PBEsol run on SnHf2GeO8 (Immm) finished: volume = 11.6 Å³/atom
MACE-MPA-0 (machine-learned potential) run on Sn2HfGeO8 (Pmmm), +0.8% biaxial strain parallel to (100) finished: energy relative to the unstrained cell = 1.404 meV/atom, mean in-plane stress, positive in tension = 2.317 GPa